| compound | system | theory | remark | thermochemical threshold energy at 0 K [eV] |
|---|---|---|---|---|
| the gas-phase dissociative electron attachment e⁻ + ZrEtCl → ZrCl + C2H5⁻ | - | B2GP-PLYP-D3(BJ)//ωB97X-D3(BJ) | not checked against measurements; a ground state's spin is unsure | 3.35 |
| I-loss channel forming SnI⁻ in DEA to gaseous SnI₂ | - | ωB97M-V//ωB97X-D3(BJ) | not checked against measurements | 1.04 |
| gas-phase dissociative electron attachment e⁻ + nOctSH → CH3CH2CH2CH2CH2CH2CH2CHSH + H⁻ | parent molecule: 1-octanethiol | r2SCAN-D4//ωB97X-D3(BJ) | not checked against measurements | 3.04 |
| CF₃⁺ + HCO + 2e⁻ channel in electron ionization of gas-phase CF₃CHO | parent molecule: trifluoroacetaldehyde | CCSD(T)//ωB97X-D3(BJ) | - | 12.57 |